DFT results

With r2SCAN on r2SCAN+rVV10 geometries, we obtain for a surface Si atom (bonded to 3 Si, and to B of the adsorbate; 0.2 Å below the adsorbate-free surface's top heavy atom) beside intact adsorbed BCl3 on clean (100) surface of silicon with p(2×2) ordering of buckled dimers (areal coverage of 0.85 per square nanometer) (remark: at best metastable, as a reacted form is lower) a Bader charge of Si (ground state) of 0.67 e and a Bader charge of Si (with the core hole, counting its charge) of -1.16 e.

With r2SCAN on r2SCAN+rVV10 geometries, we obtain for a surface Si atom (bonded to H and 3 O; 0.5 Å below the surface's top heavy atom; one of 4 alike) of α-cristobalite SiO2(101) with 4.9 Si-H per nm² a Bader charge of Si (ground state) of 3.10 e and a Bader charge of Si (with the core hole, counting its charge) of 3.05 e.